r2SCAN-D4/SMD//B3LYP-D4 run on Ti-O bond breaking by F⁻(aq) in TiO2 modeled as a Ti(OH)3-OTi(OH)3 cluster, 3 additional explicit water molecules, 1 M etchant, pathway in which the metal first binds the incoming group (remark: this method missed its lab check; the metal has fewer neighbors than in many solids, so may react far more easily than its film; the metal may hold too few waters; ωB97M-V's barriers on metals are below measured ones; forms with a further bridge, which can be much lower, were left out) finished: largest free energy barrier at 25 °C measured from the reactants or any preceding minimum = 49.0 kJ/mol, decadic logarithm of the Eyring–Polanyi rate per bond in s⁻¹ at 25 °C with etchant at 1 mol dm⁻³ = 4.2
PBE0-D3(BJ)/SMD//B3LYP-D4 run on oxidation of the Al–Sb bond in the AlSb cluster model Al(OH)2(H2O)-SbH2 by H2O2 in aqueous solution, 1 M etchant, +3 explicit H2O, multi-step oxidation (remark: this method missed its lab check; the metal has fewer neighbors than in many solids, so may react far more easily than its film; the metal may hold too few waters; ωB97M-V's barriers on metals are below measured ones) finished: largest free energy barrier at 25 °C measured from the reactants or any preceding minimum = 33.7 kJ/mol, decadic logarithm of the Eyring–Polanyi rate per bond in s⁻¹ at 25 °C with etchant at 1 mol dm⁻³ = 6.9
PBE0-D3(BJ)/SMD//B3LYP-D4 run on the aqueous cleavage of the Si-O bond of Si(OH)3-OH by H3PO4, no further explicit waters, etchant at 1 mol/L, an alternative to the lowest path found, associative path (remark: this method missed its lab check) finished: largest free energy barrier at 25 °C measured from the reactants or any preceding minimum = 56.2 kJ/mol
PBE0-D3(BJ)/SMD//B3LYP-D4 run on Si–N bond rupture upon HF attack on the silicon nitride model compound Si(NH2)3-NH2 in aqueous media, 4 additional explicit water molecules, 1 M etchant, associative mechanism (remark: this method missed its lab check; ωB97M-V's Si-N barriers are far below those from measured etch rates) finished: largest free energy barrier at 25 °C measured from the reactants or any preceding minimum = 25.9 kJ/mol, decadic logarithm of the Eyring–Polanyi rate per bond in s⁻¹ at 25 °C with etchant at 1 mol dm⁻³ = 8.3
PBE0-D3(BJ)/SMD//B3LYP-D4 run on corner-site SiF-Si bond of a Si10 cluster model of H-terminated Si(111), oxidized in water by a H2O2 + HCl mixture, extra explicit H2O: 3, etchant: 1 M and preassociated, oxidation: multistep (remark: this method missed its lab check) finished: largest free energy barrier at 25 °C measured from the reactants or any preceding minimum = 91.9 kJ/mol, per-bond log10 TST rate (rate in s⁻¹) for 1 M preassociated etchant at T = 25 °C = -3.3
ωB97M-V/SMD//B3LYP-D4 run on aqueous-phase reaction of F⁻/NH4⁺ with the low-k OSG model cluster Si(CH3)2(OH)–OSiH3 that breaks the Si–O bond, 3 additional explicit water molecules, 1 M preassociated etchant, associative pathway (remark: this method missed its lab check) finished: largest free energy barrier at 25 °C measured from the reactants or any preceding minimum = 73.3 kJ/mol, per-bond log10 TST rate (rate in s⁻¹) for 1 M preassociated etchant at T = 25 °C = -0.1
ωB97M-V/C-PCM//B3LYP-D4 run on the aqueous cleavage of the Si-N bond of Si(SiH3)3-NHSiH3 (a cluster model of silicon-rich nitride) by HF, 3 further explicit waters, etchant at 1 mol/L, associative path (remark: this method missed its lab check; ωB97M-V's Si-N barriers are far below those from measured etch rates) finished: largest free energy barrier at 25 °C measured from the reactants or any preceding minimum = 61.5 kJ/mol, decadic logarithm of the Eyring–Polanyi rate per bond in s⁻¹ at 25 °C with etchant at 1 mol dm⁻³ = 2.0
ωB97M-V/SMD//B3LYP-D4 run on oxidation of the Si-H bond of Si(SiH3)(OH)2-H by H2O2 in F⁻-containing aqueous solution, Si(SiH3)(OH)2-H modelling Si, extra explicit H2O: 3, etchant: 1 M and preassociated, oxidation: multistep (remark: this method missed its lab check; probably too high, as this functional overestimates saddles with a long O-O bond) finished: largest free energy barrier at 25 °C measured from the reactants or any preceding minimum = 102.5 kJ/mol, per-bond log10 TST rate (rate in s⁻¹) for 1 M preassociated etchant at T = 25 °C = -5.2
PBE0-D3(BJ)/SMD//B3LYP-D4 run on oxidation of the Si-Si bond of SiH2(OH)-SiH3 (Si cluster model) by H2O2(aq) with F⁻(aq), extra explicit H2O: 3, etchant: 1 M and preassociated, oxidation: multistep (remark: this method missed its lab check) finished: largest free energy barrier at 25 °C measured from the reactants or any preceding minimum = 53.0 kJ/mol, per-bond log10 TST rate (rate in s⁻¹) for 1 M preassociated etchant at T = 25 °C = 3.5
r2SCAN-D4/SMD//B3LYP-D4 run on aqueous oxidation of the Ge-Si bond in GeH2(OH)-SiH3, a cluster model of SiGe, by peracetic acid with HF, extra explicit H2O: 3, etchant: 1 M and preassociated, oxidation: multistep (remark: this method missed its lab check; ωB97M-V's barriers for Ge and SiGe are far above those from measured etch rates) finished: largest free energy barrier at 25 °C measured from the reactants or any preceding minimum = 82.4 kJ/mol, per-bond log10 TST rate (rate in s⁻¹) for 1 M preassociated etchant at T = 25 °C = -1.6
PBE0-D3(BJ)/SMD//B3LYP-D4 run on HF/H3O⁺-mediated cleavage of the Sn–N bond in aqueous solution (oxidised tin nitride surface modelled as a SnF3-NHSn(OH)3 cluster), extra explicit H2O: 3, etchant: 1 mol/L, preassociated, pathway: metal binds incoming ligand first (remark: this method missed its lab check; the metal has fewer neighbors than in many solids, so may react far more easily than its film; the metal may hold too few waters; ωB97M-V's barriers on metals are below measured ones; forms with a further bridge, which can be much lower, were left out) finished: largest free energy barrier at 25 °C measured from the reactants or any preceding minimum = 98.1 kJ/mol, per-bond log10 TST rate (rate in s⁻¹) for 1 M preassociated etchant at T = 25 °C = -4.4
PBE0-D3(BJ)/SMD//B3LYP-D4 run on NH3-assisted hydrolysis of the Si–C bond in Si(OSiH3)(OH)2-CH3 (a low-k organosilicate cluster model) in aqueous solution, 3 additional explicit water molecules, 1 M etchant, associative mechanism (remark: this method missed its lab check) finished: largest free energy barrier at 25 °C measured from the reactants or any preceding minimum = 148.9 kJ/mol, decadic logarithm of the Eyring–Polanyi rate per bond in s⁻¹ at 25 °C with etchant at 1 mol dm⁻³ = -13.3
r2SCAN-D4/SMD//B3LYP-D4 run on oxidation of the Si–Ge bond in the SiGe cluster model SiH2(GeH3)-GeH3 by H2O2 in aqueous solution, no further explicit waters, etchant at 1 mol/L, one-step oxidation (remark: this method missed its lab check; another saddle is lower in this method; ωB97M-V's barriers for Ge and SiGe are far above those from measured etch rates) finished: largest free energy barrier at 25 °C measured from the reactants or any preceding minimum = 157.3 kJ/mol, decadic logarithm of the Eyring–Polanyi rate per bond in s⁻¹ at 25 °C with etchant at 1 mol dm⁻³ = -14.8
ωB97M-V/SMD//B3LYP-D4 run on the aqueous cleavage of the Si-Si bond of SiH2(SiH3)-SiH3 (a cluster model of silicon) by F⁻, no further explicit waters, etchant at 1 mol/L, associative path (remark: this method missed its lab check; rough, as its top isn't a saddle; with so few waters the barrier may be far off) finished: largest free energy barrier at 25 °C measured from the reactants or any preceding minimum = 51.1 kJ/mol, decadic logarithm of the Eyring–Polanyi rate per bond in s⁻¹ at 25 °C with etchant at 1 mol dm⁻³ = 3.8, Eyring log(k2/M⁻¹ s⁻¹) per bond at 25 °C and infinite dilution = 8.5
ωB97M-V/C-PCM//B3LYP-D4 run on the aqueous oxidation of the Si-H bond of SiH3-H by peracetic acid with HF, 3 further explicit waters, etchant at 1 mol/L, its parts already together, one-step oxidation (remark: this method missed its lab check) finished: largest free energy barrier at 25 °C measured from the reactants or any preceding minimum = 151.1 kJ/mol, per-bond log10 TST rate (rate in s⁻¹) for 1 M preassociated etchant at T = 25 °C = -13.7
r2SCAN-D4/SMD//B3LYP-D4 run on Si–O bond cleavage by H2O in the hafnium silicate cluster SiF3-OHf(OH)3 in aqueous solution, alternative associative route rather than the lowest found, in neat water with 3 additional explicit waters (remark: this method missed its lab check; the metal has fewer neighbors than in many solids, so may react far more easily than its film; the metal may hold too few waters; forms with a further bridge, which can be much lower, were left out) finished: largest free energy barrier at 25 °C measured from the reactants or any preceding minimum = 42.1 kJ/mol
r2SCAN-D4/SMD//B3LYP-D4 run on the aqueous cleavage of the Si-Sb bond of SiH2(OH)-SbH2 (a cluster model of antimony-doped silicon) by water (helped by H3PO4), 3 further explicit waters, etchant at 1 mol/L, direct path with no adduct (remark: this method missed its lab check) finished: largest free energy barrier at 25 °C measured from the reactants or any preceding minimum = 68.0 kJ/mol, decadic logarithm of the Eyring–Polanyi rate per bond in s⁻¹ at 25 °C with etchant at 1 mol dm⁻³ = 0.9
ωB97M-V/SMD//B3LYP-D4 run on aqueous cleavage of the Ge-O bond in Ge(GeH3)2(OH)-OGeH3 (cluster model of germanium's native oxide) by OH⁻, 3 additional explicit water molecules, 1 M etchant, associative mechanism (remark: this method missed its lab check) finished: largest free energy barrier at 25 °C measured from the reactants or any preceding minimum = 39.6 kJ/mol, decadic logarithm of the Eyring–Polanyi rate per bond in s⁻¹ at 25 °C with etchant at 1 mol dm⁻³ = 5.9, Eyring log(k2/M⁻¹ s⁻¹) per bond at 25 °C and infinite dilution = 5.9
ωB97M-V/SMD//B3LYP-D4 run on aqueous cleavage of the Si-Si bond of SiHF-Si on an edge of a ten-atom silicon cage capped with H, as on a (100) face (a cluster model of silicon), by F⁻ with NH4⁺, 3 additional explicit water molecules, 1 M preassociated etchant, associative pathway (remark: this method missed its lab check; B3LYP-D4 and ωB97M-V disagree, so the saddle may be misplaced) finished: largest free energy barrier at 25 °C measured from the reactants or any preceding minimum = 53.4 kJ/mol, per-bond log10 TST rate (rate in s⁻¹) for 1 M preassociated etchant at T = 25 °C = 3.4
ωB97M-V/C-PCM//B3LYP-D4 run on aqueous cleavage of the Si-Si bond of SiH(NH2)2-SiH3 (a cluster model of silicon-rich nitride) by water, 3 additional explicit water molecules, pure water, associative mechanism (remark: this method missed its lab check) finished: largest free energy barrier at 25 °C measured from the reactants or any preceding minimum = 79.0 kJ/mol, log₁₀(k_TST/s⁻¹) per bond (pure H₂O, 25 °C) = -1.0
ωB97M-V/C-PCM//B3LYP-D4 run on HCl-induced Sc–O bond scission in Sc(OH)2(H2O)-OSi(OH)3 (a cluster representing scandium silicate) in water, +3 explicit H2O, 1 M etchant in already associated form, alternative to the lowest route found, entering ligand binds the metal first (remark: this method missed its lab check; the metal has fewer neighbors than in many solids, so may react far more easily than its film; the metal may hold too few waters; ωB97M-V's barriers on metals are below measured ones; forms with a further bridge, which can be much lower, were left out) finished: largest free energy barrier at 25 °C measured from the reactants or any preceding minimum = 60.6 kJ/mol
ωB97M-V/SMD//B3LYP-D4 run on Hf-O bond breaking by F⁻(aq) in HfO2 modeled as a Hf(OH)3-OHf(OH)3 cluster, 3 additional explicit water molecules, 1 M etchant, pathway in which the metal first binds the incoming group (remark: this method missed its lab check; the metal has fewer neighbors than in many solids, so may react far more easily than its film; the metal may hold too few waters; ωB97M-V's barriers on metals are below measured ones; forms with a further bridge, which can be much lower, were left out) finished: largest free energy barrier at 25 °C measured from the reactants or any preceding minimum = 58.9 kJ/mol, decadic logarithm of the Eyring–Polanyi rate per bond in s⁻¹ at 25 °C with etchant at 1 mol dm⁻³ = 2.5
ωB97M-V/SMD//B3LYP-D4 run on cleavage of the Si–O bond in the Hf silicate model cluster SiF3-OHf(OH)3 by aqueous OH⁻, microsolvated by 3 extra waters, 1 mol/L etchant, associative route, not the most favorable path found (remark: this method missed its lab check; the metal has fewer neighbors than in many solids, so may react far more easily than its film; the metal may hold too few waters; forms with a further bridge, which can be much lower, were left out) finished: largest free energy barrier at 25 °C measured from the reactants or any preceding minimum = 61.7 kJ/mol
ωB97M-V/C-PCM//B3LYP-D4 run on aqueous-phase oxidation by H2SO5 of the Si-H bond in silicon modeled as a Si(SiH3)(OH)2-H cluster, extra explicit H2O: 3, etchant: 1 M and preassociated, oxidation: multistep (remark: this method missed its lab check) finished: largest free energy barrier at 25 °C measured from the reactants or any preceding minimum = 97.6 kJ/mol, per-bond log10 TST rate (rate in s⁻¹) for 1 M preassociated etchant at T = 25 °C = -4.3
LC-ωPBE-D3(BJ)/SMD//B3LYP-D4 run on the aqueous cleavage of the Si-O bond of Si(OH)2F-OH by H2PO4⁻, 3 further explicit waters, etchant at 1 mol/L, associative path (remark: this method missed its lab check) finished: largest free energy barrier at 25 °C measured from the reactants or any preceding minimum = 27.1 kJ/mol, decadic logarithm of the Eyring–Polanyi rate per bond in s⁻¹ at 25 °C with etchant at 1 mol dm⁻³ = 8.0
ωB97M-V/SMD//B3LYP-D4 run on breaking of the Si-N bond by HF2⁻(aq) in SiN_x modeled as the cluster Si(OH)3-NHSi(NH2)3, 3 additional explicit water molecules, 1 M etchant, associative mechanism (remark: this method missed its lab check; ωB97M-V's Si-N barriers are far below those from measured etch rates) finished: largest free energy barrier at 25 °C measured from the reactants or any preceding minimum = 57.6 kJ/mol, decadic logarithm of the Eyring–Polanyi rate per bond in s⁻¹ at 25 °C with etchant at 1 mol dm⁻³ = 2.7, Eyring log(k2/M⁻¹ s⁻¹) per bond at 25 °C and infinite dilution = 3.5
PBE0-D3(BJ)/SMD//B3LYP-D4 run on breaking of the Si-N bond by HF2⁻(aq) in SiN_x modeled as the cluster SiF3-NHSiH3, 2 additional explicit water molecules, 1 M etchant, associative mechanism (remark: this method missed its lab check; a deeper minimum may come first, from which it would be higher; ωB97M-V's Si-N barriers are far below those from measured etch rates) finished: largest free energy barrier at 25 °C measured from the reactants or any preceding minimum = 28.7 kJ/mol, decadic logarithm of the Eyring–Polanyi rate per bond in s⁻¹ at 25 °C with etchant at 1 mol dm⁻³ = 7.8
ωB97M-V/C-PCM//B3LYP-D4 run on splitting of the silicon model compound Si(SiH3)2(OH)-SiH3 at the Si-Si bond by the OH⁻ anion in water, 2 additional explicit water molecules, 1 M etchant, associative mechanism (remark: this method missed its lab check) finished: largest free energy barrier at 25 °C measured from the reactants or any preceding minimum = 54.6 kJ/mol, decadic logarithm of the Eyring–Polanyi rate per bond in s⁻¹ at 25 °C with etchant at 1 mol dm⁻³ = 3.2
DLPNO-CCSD(T)/CBS//B3LYP-D4 plus ωB97M-V/SMD solvation run on the aqueous cleavage of the Si-H bond of Si(SiH3)(OH)2-H (a cluster model of silicon) by HF2⁻ with NH4⁺, 3 further explicit waters, etchant at 1 mol/L, its parts already together, associative path (remark: this method missed its lab check) finished: largest free energy barrier at 25 °C measured from the reactants or any preceding minimum = 73.9 kJ/mol, per-bond log10 TST rate (rate in s⁻¹) for 1 M preassociated etchant at T = 25 °C = -0.2
r2SCAN-D4/SMD//B3LYP-D4 run on Ge–O bond cleavage in Ge(OGeH3)2(OH)-OGeH3 (a cluster model of GeO2) by H2O2 in aqueous solution with the reagent's O–O bond left intact, 3 additional explicit water molecules, 1 M etchant, associative mechanism (remark: this method missed its lab check) finished: largest free energy barrier at 25 °C measured from the reactants or any preceding minimum = 43.8 kJ/mol, decadic logarithm of the Eyring–Polanyi rate per bond in s⁻¹ at 25 °C with etchant at 1 mol dm⁻³ = 5.1
LC-ωPBE-D3(BJ)/SMD//B3LYP-D4 run on the aqueous cleavage of the Zr-O bond of Zr(OH)3-OZr(OH)3 (a cluster model of ZrO2) by H3PO4, 3 further explicit waters, etchant at 1 mol/L, a path on which the metal first binds the new group (remark: this method missed its lab check; the metal has fewer neighbors than in many solids, so may react far more easily than its film; the metal may hold too few waters; ωB97M-V's barriers on metals are below measured ones; forms with a further bridge, which can be much lower, were left out) finished: maximum Gibbs energy rise from the reactants or any on- or off-path minimum to a later transition state at 25 °C = 55.0 kJ/mol, decadic logarithm of the Eyring–Polanyi rate per bond in s⁻¹ at 25 °C with etchant at 1 mol dm⁻³ = 3.2
LC-ωPBE-D3(BJ)/SMD//B3LYP-D4 run on Hf-O bond breaking by OH⁻(aq) in HfO2 modeled as a HfF3-OHf(OH)3 cluster, 3 extra explicit H2O, [etchant] = 1 M, hydrolysis pathway (remark: this method missed its lab check; the metal has fewer neighbors than in many solids, so may react far more easily than its film; the metal may hold too few waters; ωB97M-V's barriers on metals are below measured ones; forms with a further bridge, which can be much lower, were left out) finished: largest free energy barrier at 25 °C measured from the reactants or any preceding minimum = 69.7 kJ/mol, decadic logarithm of the Eyring–Polanyi rate per bond in s⁻¹ at 25 °C with etchant at 1 mol dm⁻³ = 0.6